HSE06 hybrid DFT gives AlGa<sub>3</sub>N<sub>3</sub>P (R3m, rhombohedral) (-0.5% (0001) biaxial strain) a lattice parameter a of 6.624 Å, a lattice parameter c of 8.242 Å, a density of 4.918 g cm⁻³, a mean nearest-neighbor separation of 1.993 Å, a shortest center-to-vertex distance in the P coordination polyhedron of 2.199 Å and a distance from P to its farthest first-shell neighbor of 2.226 Å.